Calculated properties

body-centered cubic ruthenium, under an applied pressure of 4 GPa
functional: GFN1-xTB (tight binding)
H − H_hcp: 583.1 meV/atom

L12 Pt3Zn (space group Pm-3m)
functional: DFT-PBE
DOS within ~0.2 eV of E_F: 0.975 states/eV per atom
arithmetic mean of the Voigt and Reuss shear moduli: 69.27 GPa
polycrystalline Young's modulus (Hill): 187.5 GPa
elastic stiffness constant C11: 271.7 GPa
elastic stiffness constant C12: 183.6 GPa
elastic stiffness constant C44: 93.81 GPa

Na4IrO4 (space group I4/m)
functional: MACE-MPA-0 (machine-learned potential)
ΔE_f: -1.39 eV atom⁻¹

brucite-type H2CoO2, (0001) in-plane biaxial strain of -0.5%
functional: LDA+U
net magnetization: 0.60 μB/atom

SiSn (space group Cm)
functional: PET-MAD-S 1.6 (machine-learned potential)
average volume per atom: 26.9 Å³ per atom

intermetallic IrNiCu (space group P3m1)
functional: vdW-DF2
DOS within ~0.2 eV of E_F: 1.248 states/eV per atom
average v_F: 2.729 10⁵ m/s
spin polarization near E_F: -20.43 %
largest local spin magnetic moment μ_spin: 0.538 μB

InAlPAs (space group R3m), -1.5% biaxial strain in the (0001) plane
functional: DFT-PBEsol
hole effective mass m_h* harmonically averaged over directions: 0.160 m_0
strain energy per atom: 4.987 meV/atom
average of the two in-plane principal stresses (tension taken as positive): -2.238 GPa

In4Se3S (space group P3m1)
functional: SevenNet-l3i5+D3(BJ) (machine-learned potential)
lowest zone-center optical phonon frequency (negative if imaginary): 17.86 cm^-1

AsTaF8 (space group Cmmm)
functional: optB88-vdW
remark: doubtful
hole effective mass m_h* harmonically averaged over directions: 2.827 m_0

HfZrS3Se (space group P3m1), +3.6% biaxial strain in (0001), no Poisson relaxation
functional: MACE-MPA-0+D3(BJ) (machine-learned potential)
lowest zone-center optical phonon frequency (negative if imaginary): 19.82 cm^-1

InGaAsSb (space group R3m), (10-10) in-plane biaxial strain of +1%
functional: MACE-MPA-0 (machine-learned potential)
strain energy per atom: 1.456 meV/atom
average of the two in-plane principal stresses (tension taken as positive): 0.768 GPa

lithium bismuthate (space group R-3c)
functional: DFT-PBEsol
remark: doubtful
hole effective mass m_h* harmonically averaged over directions: 2.998 m_0